Computed values

Crystal  Symmetry  Case  Theory  Remark  Electronic thermal conductivity κe in the paramagnetic state at 600 K from DMFT [W/m·K]
MgCo6GaGe5  P-6m2, no. 187  double counting: fixed, bands: r2scan, kelvin: 600  r2SCAN+DMFT at 600 K with a fixed double counting  with mostly assumed scattering  30.9
Fe4Al3Ge  P4/mmm  -  r2SCAN+DMFT at 600 K with a fixed double counting  with mostly assumed scattering  40.5
SrMn2GaAs3  R3m  j: 1.1, double counting: fixed, bands: r2scan, kelvin: 600  r2SCAN+DMFT at 600 K with J = 1.1 eV and a fixed double counting  with mostly assumed scattering  1.6
Fe3GaAl  R-3m, no. 166  -  r2SCAN+DMFT at 600 K with a fixed double counting  -  9.8